Computed values

1. copper (Cu) (Fm-3m), random substitution of copper by argon, concentration of 5.8 per 100 host sites: DFT-PBEsol (remark: the lattice partly rebuilt itself on relaxing; a cell changed shape, which a film might not allow) typical spacing from one argon atom to the closest other argon atom 2.85 angstrom, typical shortest Ar–Cu distance for each Ar atom 2.53 angstrom, typical spacing from one copper atom to the closest other copper atom 2.44 angstrom